| crystal | space group | method | lattice thermal conductivity along a at 300 K by the Boltzmann equation in r2SCAN [W/(m K)] | lattice thermal conductivity along b at 300 K by the Boltzmann equation in r2SCAN [W/(m K)] | lattice thermal conductivity along c at 300 K by the Boltzmann equation in r2SCAN [W/(m K)] | free path beyond which half of the heat is carried at 300 K by the Boltzmann equation in r2SCAN [nm] | mean lattice thermal conductivity with one isotope of each element at 300 K by the Boltzmann equation in r2SCAN [W/(m K)] | share of the heat-carrying phonons' scattering that is by four-phonon collisions at 300 K by the Boltzmann equation in r2SCAN [%] |
|---|---|---|---|---|---|---|---|---|
| Zn₃InGaO₆ | R3m | r2SCAN meta-GGA | 27.76 | 27.76 | 14.24 | 125.7 | 24.20 | 7.3 |